## orthorhombic SrCaAg (Pnma)
r²SCAN results
mean Bader charge on strontium atoms: 1.20 e
mean Bader charge on calcium atoms: 1.14 e
mean Bader charge on silver atoms: -2.35 e

## tetragonal ZrRh4Zn2Ge (P4/mmm)
r²SCAN results
mean Bader charge on zirconium atoms: 1.73 e
mean Bader charge on rhodium atoms: -0.71 e
mean Bader charge on zinc atoms: 0.36 e
mean Bader charge on germanium atoms: 0.39 e

## monoclinic CrZn2 (C2/m)
r²SCAN results
mean Bader charge on chromium atoms: 0.45 e
mean Bader charge on zinc atoms: -0.22 e

## orthorhombic ScHfGa3 (Cmcm)
r²SCAN results
mean Bader charge on scandium atoms: 1.44 e
mean Bader charge on hafnium atoms: 1.11 e
mean Bader charge on gallium atoms: -0.85 e

## monoclinic FeNiAs6 (C2/m)
r²SCAN results
mean Bader charge on iron atoms: 0.25 e
mean Bader charge on nickel atoms: 0.09 e
mean Bader charge on arsenic atoms: -0.06 e

## cubic Y4SnBi3 (Pm-3m)
r2SCAN+rVV10 results
mean Bader charge on yttrium atoms: 1.67 e
mean Bader charge on tin atoms: -1.70 e
mean Bader charge on bismuth atoms: -1.66 e

## orthorhombic Ce2AgS4 (Fdd2)
r²SCAN results
mean Bader charge on silver atoms: 0.35 e
mean Bader charge on cerium atoms: 1.96 e
mean Bader charge on sulfur atoms: -1.07 e

## orthorhombic Cr2Co5Ir (Amm2)
r²SCAN results
mean Bader charge on chromium atoms: 0.82 e
mean Bader charge on cobalt atoms: -0.11 e
mean Bader charge on iridium atoms: -1.09 e

## Ba2Pd3ZnSn4 (P-4m2)
r²SCAN results
mean Bader charge on barium atoms: 1.27 e
mean Bader charge on palladium atoms: -0.85 e
mean Bader charge on zinc atoms: -0.06 e
mean Bader charge on tin atoms: 0.02 e

## monoclinic LaCrO4F (C2/m)
r²SCAN results
mean Bader charge on lanthanum atoms: 2.33 e
mean Bader charge on chromium atoms: 2.22 e
mean Bader charge on oxygen atoms: -0.94 e
mean Bader charge on fluorine atoms: -0.77 e

## orthorhombic CaMgGa2 (Pnma)
r²SCAN results
mean Bader charge on calcium atoms: 1.39 e
mean Bader charge on magnesium atoms: 1.42 e
mean Bader charge on gallium atoms: -1.40 e

## tetragonal Mn11Pd21 (P4/mmm)
r²SCAN results
mean Bader charge on manganese atoms: 0.87 e
mean Bader charge on palladium atoms: -0.46 e

## trigonal WMoSeS3 (P3m1)
r2SCAN+rVV10 results
mean Bader charge on tungsten atoms: 1.30 e
mean Bader charge on molybdenum atoms: 1.32 e
mean Bader charge on selenium atoms: -0.56 e
mean Bader charge on sulfur atoms: -0.69 e

## Y3Ni4Ga4 (Immm)
r²SCAN results
mean Bader charge on yttrium atoms: 1.71 e
mean Bader charge on nickel atoms: -0.74 e
mean Bader charge on gallium atoms: -0.55 e

## orthorhombic AgAl4Se7 (Pmn21)
r2SCAN+rVV10 results
mean Bader charge on silver atoms: 0.33 e
mean Bader charge on aluminum atoms: 2.22 e
mean Bader charge on selenium atoms: -1.31 e

## monoclinic Sr3Ga4Si2 (C2/m)
r²SCAN results
mean Bader charge on strontium atoms: 1.36 e
mean Bader charge on gallium atoms: -0.55 e
mean Bader charge on silicon atoms: -0.94 e

## monoclinic MnAlPa2O8 (C2/m)
r²SCAN results
mean Bader charge on manganese atoms: 1.80 e
mean Bader charge on aluminum atoms: 2.58 e
mean Bader charge on protactinium atoms: 3.00 e
mean Bader charge on oxygen atoms: -1.30 e

## K4CaMn3F12 (Im-3m)
r2SCAN+U results
mean Bader charge on potassium atoms: 0.90 e
mean Bader charge on calcium atoms: 1.65 e
mean Bader charge on manganese atoms: 1.64 e
mean Bader charge on fluorine atoms: -0.85 e

## YMnPdSi2 (I-4m2)
r²SCAN results
mean Bader charge on yttrium atoms: 1.72 e
mean Bader charge on manganese atoms: 0.53 e
mean Bader charge on palladium atoms: -1.00 e
mean Bader charge on silicon atoms: -0.62 e

## orthorhombic Rh2ZrSn (Pmmn)
r²SCAN results
mean Bader charge on rhodium atoms: -0.97 e
mean Bader charge on zirconium atoms: 1.68 e
mean Bader charge on tin atoms: 0.27 e

## monoclinic Ba3AsOCl (P21/m)
r2SCAN+rVV10 results
mean Bader charge on barium atoms: 1.38 e
mean Bader charge on arsenic atoms: -1.83 e
mean Bader charge on oxygen atoms: -1.43 e
mean Bader charge on chlorine atoms: -0.87 e

## tetragonal RhPt3 (I4/mmm)
r²SCAN results
mean Bader charge on rhodium atoms: 0.30 e
mean Bader charge on platinum atoms: -0.10 e

## C8H17ClF2N3O2P (P-1)
r2SCAN+rVV10 results
mean Bader charge on carbon atoms: 0.46 e
mean Bader charge on hydrogen atoms: 0.10 e
mean Bader charge on phosphorus atoms: 3.70 e
mean Bader charge on oxygen atoms: -1.37 e
mean Bader charge on nitrogen atoms: -1.62 e
mean Bader charge on chlorine atoms: -0.20 e

## tetragonal CaIrCuSi2 (I-4m2)
r²SCAN results
mean Bader charge on calcium atoms: 1.40 e
mean Bader charge on iridium atoms: -1.85 e
mean Bader charge on copper atoms: -0.13 e
mean Bader charge on silicon atoms: 0.29 e